Simulation summary

Cl occupying the oxygen site in a-InGaZnO4 by HISS (remark: a learned potential made the glass; not checked against measurements; some of the neutral vacancies are shallow in r2SCAN, and may ionise in a larger cell) => standard deviation over sites of the Fermi level, counted upwards from the conduction band minimum, at which the ion takes two electrons and parts into a neutral O vacancy and a distant ion (charge +1) 0.43 eV
a-InGaZnO (In:Ga:Zn = 5:1:6) with one O atom replaced by Cl by HSE06 (remark: a learned potential made the glass; not checked against measurements; some of the neutral vacancies are shallow in r2SCAN, and may ionise in a larger cell) => standard deviation over sites of the Fermi level, counted upwards from the conduction band minimum, at which the ion takes two electrons and parts into a neutral O vacancy and a distant ion (charge +1) 0.36 eV